First-principles data

Formula; Space group; System; Theory; Remark; Result; experimental value
adatom of Sn on free-standing puckered monolayer SnS; -; -; dielectric-dependent range-separated hybrid r2SCAN; such values missed their lab check; "transition level above valence band (+2/+1) 1.20 eV; transition level below conduction band (+2/+1) 1.88 eV; transition level relative to the vacuum level (+2/+1) -4.47 eV; transition level above valence band (+1/0) 1.51 eV; transition level below conduction band (+1/0) 1.57 eV; transition level relative to the vacuum level (+1/0) -4.16 eV"; -
wurtzite AlN; -; Ca substitutional on Al (Ca(Al)), total spin moment of 1 μB in the 0 charge state and 0 μB in the -1 charge state; r²SCAN; this method missed its lab check; "transition level above valence band (0/-1) 0.59 eV; transition level below conduction band (0/-1) 4.31 eV"; -
B-Nb2O5; C2/c; Ru substitutional on Nb (Ru(Nb)); r2SCAN with HSE06 band edges; "less sure for a partly filled d or f shell; a charge may not be stable; the host's gap is unsure"; "transition level above valence band (+3/+2) 0.97 eV; transition level below conduction band (+3/+2) 3.09 eV; transition level above valence band (+2/+1) 1.18 eV; transition level below conduction band (+2/+1) 2.88 eV"; -
ordered In0.125Al0.875N; Cm; Ta substitutional on In (Ta(In)), alloy with ordered site occupancies; DD-RSH-CAM; "spin-orbit coupling matters here, and is left out; less sure for a partly filled d or f shell"; "transition level above valence band (+2/+1) 3.88 eV; transition level below conduction band (+2/+1) 1.35 eV; transition level above valence band (+1/0) 4.68 eV; transition level below conduction band (+1/0) 0.55 eV"; -
ordered Hf0.5Zr0.5O2; Pc; oxygen–zirconium divacancy (V(O)–V(Zr)), alloy with ordered site occupancies, energetically preferred defect structure taken separately for each charge; HSEsol; not checked against measurements; "transition level above valence band (-3/-4) 5.41 eV; pressure coefficient of the transition level's height above the valence band (-3/-4) 13 meV/GPa; pressure coefficient of the transition level's depth below the conduction band (-3/-4) 1 meV/GPa"; -
InGaZnO4; P2/m; Ga self-interstitial (Ga(i)), ordered-cation model, N↑ − N↓ equivalent to 0 μB at q = +3 and 1 μB at q = +2, q = +3 not in its lowest-energy configuration but a metastable one; r²SCAN; "the same atoms are lower as another defect; one charge is never the lowest (negative U); this method missed its lab check"; "transition level above valence band (+3/+2) 1.57 eV; transition level below conduction band (+3/+2) 0.22 eV"; -
B-Ta2O5; -; K in an interstitial position (K(i)); HSE06; "a lower state may be missing; a less sure level; may be too deep; the carriers may be the host's own; the host's gap is unsure; this method missed its lab check"; "transition level above valence band (+1/0) 4.58 eV; transition level below conduction band (+1/0) 0.18 eV"; -
CuAu-ordered Ga0.5Al0.5As; -; W substitutional on Al (W(Al)), alloy with ordered site occupancies; r2SCAN with HSE06 band edges; "spin-orbit coupling matters here, and is left out; less sure for a partly filled d or f shell"; "transition level above valence band (+1/0) 1.10 eV; transition level below conduction band (+1/0) 0.75 eV; transition level above valence band (0/-1) 1.63 eV; transition level below conduction band (0/-1) 0.22 eV"; -
alpha-quartz SiO2; P3221; Bi on Si's site, in its lowest form at each charge; r²SCAN; "a doubtful state; not checked against measurements"; "transition level above valence band (0/-1) 2.50 eV; pressure coefficient of the transition level's height above the valence band (0/-1) 70 meV/GPa; pressure coefficient of the transition level's depth below the conduction band (0/-1) 23 meV/GPa"; -
interstitial C inside the layer of free-standing monolayer InSe; -; -; r2SCAN+rVV10; such values missed their lab check; "transition level above valence band (+2/+1) -0.73 eV; transition level below conduction band (+2/+1) 2.80 eV; transition level relative to the vacuum level (+2/+1) -7.00 eV; transition level above valence band (-1/-2) 2.34 eV; transition level below conduction band (-1/-2) -0.27 eV; transition level relative to the vacuum level (-1/-2) -3.93 eV"; -
Mn_Zr in free-standing monolayer 1T-ZrSe2; -; -; HSE06; such values missed their lab check; "transition level above valence band (0/-1) 0.40 eV; transition level below conduction band (0/-1) 0.80 eV; transition level relative to the vacuum level (0/-1) -5.78 eV; transition level above valence band (-1/-2) 0.89 eV; transition level below conduction band (-1/-2) 0.32 eV; transition level relative to the vacuum level (-1/-2) -5.29 eV"; -
alpha-Al2O3; R-3c; As on Al's site, in its lowest form at each charge; DD-r2SCAN; not checked against measurements; "transition level above valence band (0/-1) 7.06 eV; pressure coefficient of the transition level's height above the valence band (0/-1) 22 meV/GPa; pressure coefficient of the transition level's depth below the conduction band (0/-1) 28 meV/GPa"; -
ferroelectric orthorhombic HfO2; -; vacancy on the O sublattice (V(O)), ground-state structure at each charge state q; HSE06; "its two charges lie on unlike sites or axes; not checked against measurements"; "transition level above valence band (+2/+1) 3.72 eV; pressure coefficient of the transition level's height above the valence band (+2/+1) -11 meV/GPa; pressure coefficient of the transition level's depth below the conduction band (+2/+1) 20 meV/GPa"; -
alpha-AlF3; R-3c; Ru substitutional on Al (Ru(Al)); DD-RSH-CAM; "less sure for a partly filled d or f shell; the host's gap may be too wide"; "transition level above valence band (+2/+1) 3.67 eV; transition level below conduction band (+2/+1) 11.85 eV; transition level above valence band (+1/0) 6.39 eV; transition level below conduction band (+1/0) 9.13 eV; transition level above valence band (0/-1) 9.92 eV; transition level below conduction band (0/-1) 5.60 eV"; -
polar orthorhombic ZrO2; -; Mo substitutional on Zr (Mo(Zr)); DD-RSH-CAM; "less sure for a partly filled d or f shell; the carriers may be the host's own; a charge may not be stable"; "transition level above valence band (-2/-4) 5.96 eV; transition level below conduction band (-2/-4) 0.51 eV"; -
wurtzite GaN; P63mc; Si on Ga's site next to interstitial H, in its lowest form at each charge; DD-r2SCAN; "the pair may not be bound; not checked against measurements"; "transition level above valence band (+2/0) 2.52 eV; pressure coefficient of the transition level's height above the valence band (+2/0) -16 meV/GPa; pressure coefficient of the transition level's depth below the conduction band (+2/0) 54 meV/GPa"; -
zircon (ZrSiO4); -; As substitutional on Si (As(Si)); HSE06; "the host's gap may be too narrow; this method missed its lab check"; "transition level above valence band (+1/-1) 4.38 eV; transition level below conduction band (+1/-1) 2.07 eV"; -
freestanding 1T-PtSe2 monolayer with one F adatom; -; -; rev-vdW-DF2; such values missed their lab check; "transition level above valence band (+1/0) 0.23 eV; transition level below conduction band (+1/0) 1.08 eV; transition level relative to the vacuum level (+1/0) -5.64 eV; transition level above valence band (0/-1) 0.82 eV; transition level below conduction band (0/-1) 0.48 eV; transition level relative to the vacuum level (0/-1) -5.04 eV"; -
interstitial O in a non-crystalline In-Ga-Zn mixed oxide (In:Ga:Zn = 1:3:6 by moles of metal); -; at a site where it rests at charge 0 as a peroxide ion, with O bonded to Zn at 2.04 Å, In at 2.27 Å, Zn at 2.34 Å, and O bonded to Zn at 1.99 Å, Zn at 2.12 Å; HSE06; "a learned potential made the glass; not checked against measurements, and a related check on crystals missed; one site in one model"; transition level above valence band (0/-2) 1.46 eV; -
Co_Hf in free-standing monolayer 1T-HfS2; -; -; dielectric-dependent range-separated hybrid r2SCAN; such values missed their lab check; "transition level above valence band (-1/-2) 1.74 eV; transition level below conduction band (-1/-2) 1.31 eV; transition level relative to the vacuum level (-1/-2) -5.75 eV"; -
h-BN; P63/mmc; P in an interstitial position (P(i)); DD-RSH-CAM; "a lower state may be missing; this method missed its lab check"; "transition level above valence band (0/-1) 3.54 eV; transition level below conduction band (0/-1) 3.19 eV; transition level above valence band (-1/-2) 5.76 eV; transition level below conduction band (-1/-2) 0.97 eV"; -
N_O defect in a-In-Ga-Zn-O with a cation ratio of In:Ga:Zn = 5:1:3; -; O site, originally CN = 4 with r(Zn–O) = 1.91, 1.98 Å and r(In–O) = 2.16, 2.23 Å; HSE06; "a learned potential made the glass; not checked against measurements, and a related check on crystals missed; one site in one model"; transition level above valence band (+1/-1) 1.22 eV; -
sinoite (Si2ON2); -; S substitutional on N (S(N)); r2SCAN with HSE06 band edges; "a charge may not be stable; the host's gap may be too narrow; the carriers probably lie mostly on the host's atoms; this method missed its lab check"; "transition level above valence band (-1/-2) 5.59 eV; transition level below conduction band (-1/-2) 1.02 eV"; -
MgAl2O4 spinel; -; As substitutional on Al (As(Al)); r2SCAN with HSE06 band edges; "an unsure finite-size correction; a charge may not be stable; the host's gap may be too narrow"; "transition level above valence band (-2/-3) 6.71 eV; transition level below conduction band (-2/-3) 0.47 eV; transition level above valence band (-3/-4) 6.86 eV; transition level below conduction band (-3/-4) 0.32 eV"; -
diamond cubic Si; Fd-3m; substitutional Tl (Tl(Si)), ground-state structure at each charge state q; DD-r2SCAN; -; "transition level above valence band (0/-1) 0.21 eV; pressure coefficient of the transition level's height above the valence band (0/-1) -3 meV/GPa; pressure coefficient of the transition level's depth below the conduction band (0/-1) -14 meV/GPa"; Si (Fd-3m): defect level above the valence band = 0.23 eV (for Tl, acceptor)
GeAsSe; Pnna; B in an interstitial position (B(i)); DD-RSH-CAM; "a lower state may be missing; the guest may have taken a host atom's site; this method missed its lab check"; "transition level above valence band (+1/-1) 1.63 eV; transition level below conduction band (+1/-1) 0.85 eV"; -
bixbyite Y2O3; -; Ag in an interstitial position (Ag(i)); r2SCAN with HSE06 band edges; "a lower state may be missing; the guest may have taken a host atom's site; less sure for a partly filled d or f shell; the carriers may be the host's own; the host's gap may be too narrow"; "transition level above valence band (+1/-1) 4.32 eV; transition level below conduction band (+1/-1) 1.33 eV"; -
CaF2; Fm-3m; C in an interstitial position (C(i)); G0W0@r2SCAN + r2SCAN relaxation energies; "a lower state may be missing; the host's gap may be too narrow; a doubtful quasiparticle; not converged with the cell's size; not checked against measurements"; transition level above valence band (+2/+1) 5.17 eV; -
Si on an outer site of N in free-standing monolayer MoSi2N4; -; -; rev-vdW-DF2; "a shallow level, mostly set by the cell's size; depends on the cell's size; such values missed their lab check"; "transition level above valence band (0/-1) 0.37 eV; transition level below conduction band (0/-1) 1.40 eV; transition level relative to the vacuum level (0/-1) -5.21 eV"; -
S_Se in free-standing monolayer 1T-SnSe2; -; -; r2SCAN+rVV10 + spin-orbit coupling; such values missed their lab check; "transition level above valence band (+2/0) -0.48 eV; transition level below conduction band (+2/0) 1.55 eV; transition level relative to the vacuum level (+2/0) -6.77 eV"; -
Te-I; -; substitutional N (N(Te)); r2SCAN+rVV10 with HSE06 band edges + a hydrogenic model with r2SCAN's band mass; "an unsure finite-size correction; spin-orbit coupling matters here, and is left out; this method missed its lab check"; "transition level above valence band (0/-1) 0.00 eV; transition level below conduction band (0/-1) 0.61 eV"; -
zinc-blende InP; F-43m; Co in an interstitial position (Co(i)); HSE06; "a lower state may be missing; less sure for a partly filled d or f shell; this method missed its lab check"; "transition level above valence band (+2/+1) 0.33 eV; transition level below conduction band (+2/+1) 1.09 eV"; -